Simulation summary

DFT (r2SCAN) run on Ga₂Rh₃Y (#74) finished: phonon-limited resistivity along the most conductive direction at room temperature = 9.03 μΩ·cm, electrical resistivity anisotropy ratio (max/min) = 7.73, phonon-limited resistivity at 77 K from the Ziman formula (r2SCAN) = 4.02 μΩ·cm, temperature coefficient of the phonon-limited resistivity at room temperature in r2SCAN = 0.352 % per K, τ_Drude (300 K, r2SCAN) = 10.5 fs, Drude plasma frequency calculated with r2SCAN = 4.68 eV
DFT (PBEsol) run on Co7Ni8Ga (P4/mmm) finished: phonon-limited resistivity along the most conductive direction at room temperature = 3.49 μΩ·cm, average current spin polarisation with electron–phonon scattering alone = 92 %, magnitude of the mean phonon-limited current spin polarization = 92 %, maximum current spin polarization in any direction (electron–phonon scattering only) = 93 %
DFT (r2SCAN) run on L10 CdPd, spin-orbit: if heavy finished: phonon-limited resistivity along the most conductive direction at room temperature = 2.21 μΩ·cm, electrical resistivity anisotropy ratio (max/min) = 1.95, ρph(77 K) from Ziman's formula (r2SCAN, with any SOC correction) = 0.65 μΩ·cm, relative increase in electron-phonon resistivity with temperature at room temperature in r²SCAN (spin-orbit correction included, if any) = 0.347 % per K, r2SCAN Drude scattering time τ of electrons at room temperature, including any SOC correction = 29.1 fs, Drude plasma energy at the r2SCAN level, with any correction for the spin-orbit interaction = 7.17 eV
DFT (r2SCAN) run on B₃Cr₅ (#140) finished: phonon-limited resistivity along the most conductive direction at room temperature = 22.98 μΩ·cm
DFT (PBEsol) run on B₄TbV (#55) finished: phonon-limited resistivity along the most conductive direction at room temperature = 29.31 μΩ·cm, electrical resistivity anisotropy ratio (max/min) = 2.06, phonon contribution to the electrical resistivity at 77 K (Ziman formula) = 2.67 μΩ·cm, temperature coefficient of the phonon-limited resistivity at room temperature = 0.490 % per K, Drude scattering time τ at room temperature = 34.1 fs, PBEsol plasma energy = 1.84 eV
DFT (r2SCAN) run on CuNSc₂ (#129) finished: phonon-limited resistivity along the most conductive direction at room temperature = 23.91 μΩ·cm
DFT (PBEsol) run on Co₃Pt (#221) finished: phonon-limited resistivity along the most conductive direction at room temperature = 3.48 μΩ·cm, average current spin polarisation with electron–phonon scattering alone = 89 %, magnitude of the mean phonon-limited current spin polarization = 89 %, maximum current spin polarization in any direction (electron–phonon scattering only) = 89 %
DFT (PBEsol) run on As3Te4 (R-3m) finished: phonon-limited resistivity along the most conductive direction at room temperature = 24.68 μΩ·cm, electrical resistivity anisotropy ratio (max/min) = 1.68, phonon contribution to the electrical resistivity at 77 K (Ziman formula) = 6.09 μΩ·cm, temperature coefficient of the phonon-limited resistivity at room temperature = 0.343 % per K, Drude scattering time τ at room temperature = 3.5 fs, PBEsol plasma energy = 7.00 eV
DFT (r2SCAN) run on ScCuAl4 (I4/mmm) finished: phonon-limited resistivity along the most conductive direction at room temperature = 8.35 μΩ·cm, electrical resistivity anisotropy ratio (max/min) = 3.63, phonon-limited resistivity at 77 K from the Ziman formula (r2SCAN) = 1.20 μΩ·cm, temperature coefficient of the phonon-limited resistivity at room temperature in r2SCAN = 0.393 % per K, τ_Drude (300 K, r2SCAN) = 21.5 fs, Drude plasma frequency calculated with r2SCAN = 4.55 eV
DFT (PBEsol) run on B₄MnNb (#191) finished: phonon-limited resistivity along the most conductive direction at room temperature = 12.16 μΩ·cm, average current spin polarisation with electron–phonon scattering alone = -12 %, magnitude of the mean phonon-limited current spin polarization = 12 %, maximum current spin polarization in any direction (electron–phonon scattering only) = 35 %
DFT (PBEsol) run on CaMn₂Si₂ (#139) finished: phonon-limited resistivity along the most conductive direction at room temperature = 140.95 μΩ·cm, magnitude of the mean phonon-limited current spin polarization = 0.00 %, maximum current spin polarization in any direction (electron–phonon scattering only) = 0.00 %
DFT (r2SCAN) run on HfOZr (#14) finished: phonon-limited resistivity along the most conductive direction at room temperature = 30.80 μΩ·cm
DFT (r2SCAN) run on B₂CY (#55), spin-orbit: if heavy finished: phonon-limited resistivity along the most conductive direction at room temperature = 21.08 μΩ·cm, electrical resistivity anisotropy ratio (max/min) = 1.82, ρph(77 K) from Ziman's formula (r2SCAN, with any SOC correction) = 1.72 μΩ·cm, relative increase in electron-phonon resistivity with temperature at room temperature in r²SCAN (spin-orbit correction included, if any) = 0.501 % per K, r2SCAN Drude scattering time τ of electrons at room temperature, including any SOC correction = 12.0 fs, Drude plasma energy at the r2SCAN level, with any correction for the spin-orbit interaction = 3.74 eV
DFT (PBEsol) run on CoNi₆Pd (#225) finished: phonon-limited resistivity along the most conductive direction at room temperature = 2.37 μΩ·cm, average current spin polarisation with electron–phonon scattering alone = 88 %, magnitude of the mean phonon-limited current spin polarization = 88 %, maximum current spin polarization in any direction (electron–phonon scattering only) = 88 %
DFT (r2SCAN) run on Sc2ON (P4/nmm), spin-orbit: if heavy finished: phonon-limited resistivity along the most conductive direction at room temperature = 13.32 μΩ·cm, electrical resistivity anisotropy ratio (max/min) = 2.46, ρph(77 K) from Ziman's formula (r2SCAN, with any SOC correction) = 0.65 μΩ·cm, relative increase in electron-phonon resistivity with temperature at room temperature in r²SCAN (spin-orbit correction included, if any) = 0.475 % per K, r2SCAN Drude scattering time τ of electrons at room temperature, including any SOC correction = 11.3 fs, Drude plasma energy at the r2SCAN level, with any correction for the spin-orbit interaction = 5.10 eV
DFT (r2SCAN) run on Li₄Pt (#87) finished: phonon-limited resistivity along the most conductive direction at room temperature = 12.06 μΩ·cm, electrical resistivity anisotropy ratio (max/min) = 1.17, phonon-limited resistivity at 77 K from the Ziman formula (r2SCAN) = 1.68 μΩ·cm, temperature coefficient of the phonon-limited resistivity at room temperature in r2SCAN = 0.393 % per K, τ_Drude (300 K, r2SCAN) = 15.9 fs, Drude plasma frequency calculated with r2SCAN = 4.93 eV
DFT (PBEsol) run on CoFe₆V (#139) finished: phonon-limited resistivity along the most conductive direction at room temperature = 14.47 μΩ·cm, average current spin polarisation with electron–phonon scattering alone = 12 %, magnitude of the mean phonon-limited current spin polarization = 12 %, maximum current spin polarization in any direction (electron–phonon scattering only) = 24 %
DFT (PBEsol) run on Au₂MgSc (#225) finished: phonon-limited resistivity along the most conductive direction at room temperature = 12.67 μΩ·cm, electrical resistivity anisotropy ratio (max/min) = 1.00, phonon contribution to the electrical resistivity at 77 K (Ziman formula) = 2.72 μΩ·cm, temperature coefficient of the phonon-limited resistivity at room temperature = 0.345 % per K, Drude scattering time τ at room temperature = 9.0 fs, PBEsol plasma energy = 6.55 eV
DFT (PBEsol) run on GdMnNi3Cu (R3m) finished: phonon-limited resistivity along the most conductive direction at room temperature = 17.92 μΩ·cm, average current spin polarisation with electron–phonon scattering alone = -38 %, magnitude of the mean phonon-limited current spin polarization = 38 %, maximum current spin polarization in any direction (electron–phonon scattering only) = 41 %
DFT (r2SCAN) run on BaLa₂S₂Si₂ (#166), spin-orbit: if heavy finished: phonon-limited resistivity along the most conductive direction at room temperature = 26.27 μΩ·cm, electrical resistivity anisotropy ratio (max/min) = 52.33, ρph(77 K) from Ziman's formula (r2SCAN, with any SOC correction) = 4.54 μΩ·cm, relative increase in electron-phonon resistivity with temperature at room temperature in r²SCAN (spin-orbit correction included, if any) = 0.391 % per K, r2SCAN Drude scattering time τ of electrons at room temperature, including any SOC correction = 8.9 fs, Drude plasma energy at the r2SCAN level, with any correction for the spin-orbit interaction = 3.75 eV
DFT (r2SCAN) run on TbNiC2 (Amm2) finished: phonon-limited resistivity along the most conductive direction at room temperature = 37.08 μΩ·cm
DFT (r2SCAN) run on O₃Sr₄ (#166), spin-orbit: if heavy finished: phonon-limited resistivity along the most conductive direction at room temperature = 44.02 μΩ·cm, electrical resistivity anisotropy ratio (max/min) = 10.82, ρph(77 K) from Ziman's formula (r2SCAN, with any SOC correction) = 8.40 μΩ·cm, relative increase in electron-phonon resistivity with temperature at room temperature in r²SCAN (spin-orbit correction included, if any) = 0.380 % per K, r2SCAN Drude scattering time τ of electrons at room temperature, including any SOC correction = 25.0 fs, Drude plasma energy at the r2SCAN level, with any correction for the spin-orbit interaction = 1.76 eV
DFT (PBEsol) run on Cu₄KS₃ (#123) finished: phonon-limited resistivity along the most conductive direction at room temperature = 46.73 μΩ·cm, electrical resistivity anisotropy ratio (max/min) = 5.64, phonon contribution to the electrical resistivity at 77 K (Ziman formula) = 11.75 μΩ·cm, temperature coefficient of the phonon-limited resistivity at room temperature = 0.357 % per K, Drude scattering time τ at room temperature = 14.8 fs, PBEsol plasma energy = 2.27 eV
DFT (r2SCAN) run on CaCuZn2 (Cmcm) finished: phonon-limited resistivity along the most conductive direction at room temperature = 11.24 μΩ·cm, electrical resistivity anisotropy ratio (max/min) = 3.20, phonon-limited resistivity at 77 K from the Ziman formula (r2SCAN) = 2.99 μΩ·cm, temperature coefficient of the phonon-limited resistivity at room temperature in r2SCAN = 0.350 % per K, τ_Drude (300 K, r2SCAN) = 10.1 fs, Drude plasma frequency calculated with r2SCAN = 5.54 eV
DFT (r2SCAN) run on scandium monosulfide (ScS) (#194), spin-orbit: if heavy finished: phonon-limited resistivity along the most conductive direction at room temperature = 18.98 μΩ·cm, electrical resistivity anisotropy ratio (max/min) = 1.78, ρph(77 K) from Ziman's formula (r2SCAN, with any SOC correction) = 2.69 μΩ·cm, relative increase in electron-phonon resistivity with temperature at room temperature in r²SCAN (spin-orbit correction included, if any) = 0.391 % per K, r2SCAN Drude scattering time τ of electrons at room temperature, including any SOC correction = 11.7 fs, Drude plasma energy at the r2SCAN level, with any correction for the spin-orbit interaction = 3.95 eV
DFT (PBEsol) run on AlFe₂Ni₃ (#65) finished: phonon-limited resistivity along the most conductive direction at room temperature = 6.98 μΩ·cm, average current spin polarisation with electron–phonon scattering alone = 56 %, magnitude of the mean phonon-limited current spin polarization = 56 %, maximum current spin polarization in any direction (electron–phonon scattering only) = 75 %
DFT (r2SCAN) run on ScZr2B2N2 (R-3m), spin-orbit: if heavy finished: phonon-limited resistivity along the most conductive direction at room temperature = 14.01 μΩ·cm, electrical resistivity anisotropy ratio (max/min) = 8.46, ρph(77 K) from Ziman's formula (r2SCAN, with any SOC correction) = 1.19 μΩ·cm, relative increase in electron-phonon resistivity with temperature at room temperature in r²SCAN (spin-orbit correction included, if any) = 0.472 % per K, r2SCAN Drude scattering time τ of electrons at room temperature, including any SOC correction = 15.6 fs, Drude plasma energy at the r2SCAN level, with any correction for the spin-orbit interaction = 3.97 eV
DFT (r2SCAN) run on Al₉Ga₃Sc₂SiZn (#47) finished: phonon-limited resistivity along the most conductive direction at room temperature = 10.60 μΩ·cm, electrical resistivity anisotropy ratio (max/min) = 1.89, phonon-limited resistivity at 77 K from the Ziman formula (r2SCAN) = 1.55 μΩ·cm, temperature coefficient of the phonon-limited resistivity at room temperature in r2SCAN = 0.382 % per K, τ_Drude (300 K, r2SCAN) = 9.8 fs, Drude plasma frequency calculated with r2SCAN = 6.30 eV
DFT (PBEsol) run on VMo2 (P-3m1) finished: phonon-limited resistivity along the most conductive direction at room temperature = 4.16 μΩ·cm, electrical resistivity anisotropy ratio (max/min) = 1.28, phonon contribution to the electrical resistivity at 77 K (Ziman formula) = 0.44 μΩ·cm, temperature coefficient of the phonon-limited resistivity at room temperature = 0.396 % per K, Drude scattering time τ at room temperature = 19.1 fs, PBEsol plasma energy = 7.26 eV
DFT (r2SCAN) run on AlGa₂Ni₃ (#164) finished: phonon-limited resistivity along the most conductive direction at room temperature = 8.73 μΩ·cm
DFT (PBEsol) run on Mn₂NbNi₄Sb₄Ti (#82) finished: phonon-limited resistivity along the most conductive direction at room temperature = 53.62 μΩ·cm, average current spin polarisation with electron–phonon scattering alone = -55 %, magnitude of the mean phonon-limited current spin polarization = 55 %, maximum current spin polarization in any direction (electron–phonon scattering only) = 84 %
DFT (r2SCAN) run on Ag₉Au₆KRb₂ (#65) finished: phonon-limited resistivity along the most conductive direction at room temperature = 10.66 μΩ·cm